We ran GW (G₀W₀@r2SCAN) on Al2ZnGeN4 (space group Pm) and found that its calculated lowest direct bandgap is 3.380 eV.

When LiCsGeF6 (space group P312) is calculated with HSE06, the calculated lowest direct bandgap is 8.535 eV.

We ran HSE06 on MoNa2O2S2 (space group C2/c) (remark: doubtful: it relaxed to a cell whose proportions differ from the given one's by over 8%) and found that its calculated lowest direct bandgap is 3.013 eV.

We ran HSE06 on parascandolaite (MgKF3) ([001]–[110] shear strain: +3.38%) and found that its calculated lowest direct bandgap is 9.696 eV, its ΔE vs. the undeformed cell is 2.239 meV atom⁻¹ and its tangential stress is 1.662 GPa.